Computed values

- wet-chemical scission of the aluminum silicate model compound Al(OH)2(H2O)–OSi(OH)3 at its Al–O linkage by HF combined with H3O⁺ in aqueous medium, 3 further explicit waters, etchant at 1 mol/L, its parts already together, a path on which the metal first binds the new group: LC-ωPBE-D3(BJ)/SMD//B3LYP-D4 (remark: this method missed its lab check; includes the metal's uptake of water; the metal may hold too few waters; forms with a further bridge, which can be much lower, were left out) Gibbs free energy of the product complex relative to the separated reactants at 25 °C -34.4 kJ mol⁻¹
- the aqueous cleavage of the Si-Si bond of SiH2(SiH3)-SiH3 (a cluster model of silicon) by water (helped by NH3), 3 further explicit waters, etchant at 1 mol/L, associative path: PBE0-D3(BJ)/SMD//B3LYP-D4 (remark: this method missed its lab check) Gibbs free energy of the product complex relative to the separated reactants at 25 °C -27.1 kJ mol⁻¹
- the aqueous cleavage of the V-O bond of VO(OH)2-OVO(OH)2 (a cluster model of V2O5) by HF with H3O⁺, 3 further explicit waters, etchant at 1 mol/L, its parts already together, a path on which the metal first binds the new group: ωB97M-V/C-PCM//B3LYP-D4 (remark: this method missed its lab check; includes the metal's uptake of water; the metal may hold too few waters; forms with a further bridge, which can be much lower, were left out) Gibbs free energy of the product complex relative to the separated reactants at 25 °C 26.6 kJ mol⁻¹
- Si–N bond cleavage in Si(OH)3-NH2 (a silicon nitride cluster model) by OH⁻ with N(CH3)4⁺ in aqueous solution, 3 further explicit waters, etchant at 1 mol/L, its parts already together, associative path: PBE0-D3(BJ)/SMD//B3LYP-D4 (remark: this method missed its lab check) Gibbs free energy of the product complex relative to the separated reactants at 25 °C -61.2 kJ mol⁻¹
- H2PO4⁻-mediated Si–N bond breaking in the Si(OH)3-N(SiH3)2 cluster model of silicon nitride in water, 3 further explicit waters, etchant at 1 mol/L, associative path: PBE0-D3(BJ)/SMD//B3LYP-D4 (remark: this method missed its lab check) Gibbs free energy of the product complex relative to the separated reactants at 25 °C -22.2 kJ mol⁻¹
- NH4⁺-assisted Ga–O cleavage by aqueous HF2⁻ in the Ga(OH)2(H2O)-OGa(OH)2(H2O) model of Ga2O3, 3 further explicit waters, etchant at 1 mol/L, its parts already together, a path on which the metal first binds the new group: ωB97M-V/C-PCM//B3LYP-D4 (remark: this method missed its lab check; includes the metal's uptake of water; the metal may hold too few waters; forms with a further bridge, which can be much lower, were left out) Gibbs free energy of the product complex relative to the separated reactants at 25 °C -33.0 kJ mol⁻¹
- HF2⁻-mediated Si–N bond breaking in the Si(OH)3-NHSiH3 cluster model of silicon nitride in water, 3 further explicit waters, etchant at 1 mol/L, associative path: r2SCAN-D4/SMD//B3LYP-D4 (remark: this method missed its lab check) Gibbs free energy of the product complex relative to the separated reactants at 25 °C -47.2 kJ mol⁻¹
- NH4⁺-assisted Si–O cleavage by aqueous HF2⁻ in the SiF3-OSiH3 model of SiO2, 3 further explicit waters, etchant at 1 mol/L, its parts already together, associative path: ωB97M-V/SMD//B3LYP-D4 (remark: this method missed its lab check) Gibbs free energy of the product complex relative to the separated reactants at 25 °C -41.7 kJ mol⁻¹
- aqueous cleavage of the Si-H bond of Si(SiH3)(NH2)(OH)-H (a cluster model of silicon with nitrogen) by HF2⁻, 3 further explicit waters, etchant at 1 mol/L, associative path: ωB97M-V/C-PCM//B3LYP-D4 (remark: this method missed its lab check) Gibbs free energy of the product complex relative to the separated reactants at 25 °C -98.9 kJ mol⁻¹
- aqueous cleavage of the Si-O bond of Si(OH)-O at a corner of the prism Si6O9, on the edge between its two triangles, whose other corners bear H (a cluster model of SiO2) by water (helped by H3PO4), 3 further explicit waters, etchant at 1 mol/L, associative path: LC-ωPBE-D3(BJ)/SMD//B3LYP-D4 (remark: this method missed its lab check) Gibbs free energy of the product complex relative to the separated reactants at 25 °C 38.0 kJ mol⁻¹
- water attack in the aqueous phase that breaks the Si–Si bond of SiF2-Si on a (100)-type edge of a ten-atom silicon cage passivated with hydrogen, 3 further explicit waters, in pure water, associative path: ωB97M-V/C-PCM//B3LYP-D4 (remark: this method missed its lab check) Gibbs free energy of the product complex relative to the separated reactants at 25 °C -77.3 kJ mol⁻¹
- Si–N bond cleavage in Si(OH)3-N(SiH3)2 (a silicon nitride cluster model) by HF2⁻ with NH4⁺ in aqueous solution, 3 further explicit waters, etchant at 1 mol/L, its parts already together, associative path: LC-ωPBE-D3(BJ)/SMD//B3LYP-D4 (remark: this method missed its lab check) Gibbs free energy of the product complex relative to the separated reactants at 25 °C -14.1 kJ mol⁻¹